Simulation summary

* pristine CoSi2(111) terminated by a complete Si–Co–Si triple layer, Al atom (bonded to C and 2 Cl, and to Co of the surface) of intact adsorbed AlMeCl2, surface coverage 0.91 nm⁻²: RPBE ΔSCF on r2SCAN+rVV10 geometries (remark: its lab check passed, but had no case like this; its calibration, in a metal, may not carry over; at best metastable, as a reacted form is lower) BE(Al 2p3/2) relative to the Fermi edge with single-line experimental calibration 73.48 eV